Computed values

At the DFT-PBEsol level, CaCoSi2O6 pyroxene shows a theoretical largest energy gap near the Fermi level of 1.103 eV and a theoretical energy gap between occupied and unoccupied states of 0.000 eV. At the SevenNet-0+D3(BJ) (machine-learned potential) level, Sn3GeSSe7 (space group Pm) (remark: without LO-TO splitting) shows a highest Γ-point phonon frequency of 264 cm⁻¹. Experiment gives ZnSe (F-43m) an electron affinity of 4.1 eV. At the HSE06@PBE level, the (11-20) surface of wurtzite ZnSe (space group P63mc) (4.0 Å film) shows a conduction band minimum below the vacuum level of 2.97 eV. At the RPBE level, a sheet of W4TeS7 (remark: doubtful: it includes the strain energy of another functional's geometry) shows an E_f of -0.53 eV/atom.